Simulation summary

Formula  Case  Theory  Product r(C–C), min of 2 new bonds [Å]  Final-state C–C bond length for the longer of the two newly formed bonds [Å]
diamond(001)-2×1 with H on all other surface sites  reaction C2H4(g) → C2H4* (addition to dangling bonds; one C atom bonds to each site) at the two atoms of one dimer (bare C and bare C), 1.01 nm² cell  r2SCAN+rVV10  1.55  1.55